Computed values

| Compound | Symmetry | Case | Theory | Result |
|---|---|---|---|---|
| Nb2CH2 | P-3m1 | - | PBEsol | net spin moment 0.00 μB/atom |
| YMoO3 | R-3 | neutral Mo vacancy, Mo-rich | r2SCAN+U | energy of formation 2.76 eV |
| In14 Mg1 O24 Sn1 | P-1, No. 2 | - | the study of doping limits (r2SCAN, against HSE06's band edges) | E_F − E_V at the p-type doping limit 2.40 eV; E_CBM − E_pin for n-type doping -0.76 eV |
| Au4 Pt5(301) slab | I4/mmm, No. 139 | - | RPBE | OH adsorption energy (RPBE) 0.98 eV; OOH adsorption energy (RPBE) 4.12 eV; ΔE_OH* − ΔE_OOH* calculated with RPBE -3.14 eV |